Computed values

When VPt5 [P4/mmm] is calculated with r2SCAN, the lowest optical phonon at the zone centre (negative if imaginary) is 45.88 cm⁻¹.